Calculated properties

* CdZn4Se5 [R3m], interstitial Se: r2SCAN with HSE06 band edges ZPL of the conduction-band-to-defect transition (initial charge state +1) 1.54 eV, Franck–Condon shift for electron capture at charge +1 0.26 eV, ⟨ħω⟩ (e⁻ capture, initial q = +1) 24 meV, lower limit on the Huang–Rhys factor for electron capture by a center of charge +1 10.9, classical barrier height E_b for radiationless electron capture at defect charge +1 1.58 eV, PL peak position for radiative electron capture by the +1 charge state 1.28 eV
* VNa5O5 [Pbcm, orthorhombic], (111) surface plane, terminated by a half-occupied layer of Na4O2, with 2 Na beneath: r²SCAN surface relaxation Δz of the outer O atoms (relative to the slab center, outward positive) -0.10 Å
* Ba5V2.5Cr2.5O14 [P-3m1, trigonal], configurationally random alloy: HSE (remark: The cell didn't keep the structure that is given, since the atoms of one kind of site moved 0.15 Å together, so its values are those of a distorted form) calculated bandgap 1.56 eV
* CdHgSe2 [Pmn2_1, orthorhombic], (010) surface plane, CdSe-terminated, with CdSe beneath, from the bulk band edges: HSE E_vac − E_VBM 6.05 eV